Compound, System, Method, Remark, Segregation energy from a substitutional site in bulk MoSi2 (negative if bound) (most stable site) [eV]
Mn substituting for Mo at the (103)[010] symmetric tilt grain boundary in C11b MoSi2, one solute atom per 0.99 nm², RPBE, not checked against measurements, -0.21